Calculated properties

We ran hybrid DFT (HSE06) on trigonal LaInSi2 in P-3m1, no. 164 and found that its near-Fermi-level density of states (DOS, window half-width ≈ 0.2 eV) is 0.215 states/eV per atom, its arithmetic mean of the Voigt and Reuss shear moduli is 36.65 GPa, its Young's modulus (Voigt–Reuss–Hill average) is 93.53 GPa, its elastic stiffness constant C11 is 125.8 GPa, its elastic stiffness constant C12 is 49.21 GPa and its elastic stiffness constant C13 is 44.17 GPa.